First-principles data

- trigonal ordered Mg0.5Cd0.25Zn0.25Te [P3m1, #156], Sb-for-Cd substitution (Sb_Cd), site fraction 1/4: rev-vdW-DF2 (remark: doubtful: the moment doesn't fit the electron count, so bands are partly filled on this k-mesh) net spin moment of the cell 0.755 μB, largest spin moment on one atom 0.177 μB